First-principles data

At the r2SCAN+rVV10 level, the reaction Si-H + NH3 → Si-NH2 + H2 of one molecule with one Si-H bond in hydrogenated amorphous silicon, with 10% H (modelled as H12Si108) (at one 1.5 Å bond picked as typical, with the attacked Si bonded to H at 1.50, Si at 2.30, Si at 2.32 and Si at 2.32 Å, and the leaving H to 1 Si, at the transition state) (remark: a learned potential made the glass; the highest of 2 saddles) shows a net Bader charge of the silicon atom under attack of 0.50 e, a leaving H Bader charge of -0.52 e, a QTAIM charge of the molecule's N atom of -1.44 e and a Bader charge of the transferred hydrogen of 0.47 e.
At the r2SCAN+rVV10 level, the reaction Si-O + HBr → Si-Br + H-O of one molecule with one Si-O bond in normal-density amorphous SiO2 generated by bond switching (after reaction at a typical 1.6 Å bond between the Si under attack (4 O neighbors) and the leaving O (2 Si neighbors, bond angle 147°)) (remark: the glass is a bond-switching model; the attacked bond doesn't fully break) shows a net Bader charge of the silicon atom under attack of 3.21 e, a leaving O Bader charge of -1.53 e, a QTAIM charge of the molecule's Br atom of -0.66 e and a Bader charge of the transferred hydrogen of 0.68 e.
According to r2SCAN+rVV10, the reaction Si-O + HBr → Si-Br + H-O of one molecule with one Si-O bond in non-crystalline SiOₓ of composition x = 1.75 (Si40O70 cell) (at one 1.63 Å bond picked as typical, with the attacked Si bonded to 3 O and 1 Si, and the leaving O to 2 Si at an angle of 147° to the bond, in the product) (remark: the glass is a bond-switching model; the attacked bond doesn't fully break) has a net Bader charge of the silicon atom under attack of 2.33 e, a leaving O Bader charge of -1.55 e, a QTAIM charge of the molecule's Br atom of -0.67 e and a Bader charge of the transferred hydrogen of 0.68 e.
At the r2SCAN+rVV10 level, the reaction Si-C + HCl → Si-Cl + H-C of one molecule with one Si-C bond in Si46N32C26H28 model of a-SiCN:H at 21 at% H (at one 1.96 Å bond picked for a low transition state and as typical, with the attacked Si bonded to 2 N and 2 C, and the leaving C to 1 H and 3 Si at angles of 106°, 114° and 120° to the bond, in the product) (remark: the glass is a bond-switching model) shows a net Bader charge of the silicon atom under attack of 2.98 e, a leaving C Bader charge of -1.40 e, a QTAIM charge of the molecule's Cl atom of -0.77 e and a Bader charge of the transferred hydrogen of 0.05 e.
According to r2SCAN+rVV10, the reaction Si-O + CH3OH → Si-OCH3 + H-O of one molecule with one Si-O bond in organosilicate glass (SiCOH) with CH3/Si = 1/3 (Si30C10O55H30 model) (at one 1.63 Å bond picked for a low product, with the attacked Si bonded to 3 O and 1 C, and the leaving O to 2 Si at an angle of 151° to the bond, before the molecule comes) (remark: the glass is a bond-switching model) has a net Bader charge of the silicon atom under attack of 3.15 e and a leaving O Bader charge of -1.65 e.
At the r2SCAN+rVV10 level, the reaction Si-N + H2 → Si-H + H-N of one molecule with one Si-N bond in vitreous Hf2Si2O5N2 (at one 1.71 Å bond picked for a low transition state, with the attacked Si bonded to 2 O and 2 N, and the leaving N to 1 Si and 3 Hf at angles of 84°, 123° and 134° to the bond, before the molecule comes) (remark: a learned potential made the glass) shows a net Bader charge of the silicon atom under attack of 3.17 e and a leaving N Bader charge of -1.94 e.
According to r2SCAN+rVV10, the reaction Si-N + CH3OH → Si-OCH3 + H-N of one molecule with one Si-N bond in amorphous Si40O40N18C10H14 cell representing SiOCN with 11 at.% H (initial state with the molecule adjacent, representative 1.72 Å bond, attacked Si with 2 O + 2 N neighbours, leaving N with 3 Si neighbours at 122° and 127° to the bond) (remark: the glass is a bond-switching model) has a net Bader charge of the silicon atom under attack of 3.18 e, a leaving N Bader charge of -2.30 e, a QTAIM charge of the molecule's O atom of -1.19 e and a Bader charge of the transferred hydrogen of 0.63 e.
At the r2SCAN+rVV10 level, the reaction Si-O + NH3 → Si-NH2 + H-O of one molecule with one Si-O bond in vitreous Y2Si2O7 (pre-reaction complex at a representative 1.67 Å Si–O bond, attacked Si coordinated by 4 O, leaving O by 2 Si at 123° to that bond) (remark: a learned potential made the glass; other bonds change too) shows a net Bader charge of the silicon atom under attack of 3.22 e, a leaving O Bader charge of -1.64 e, a QTAIM charge of the molecule's N atom of -1.44 e and a Bader charge of the transferred hydrogen of 0.45 e.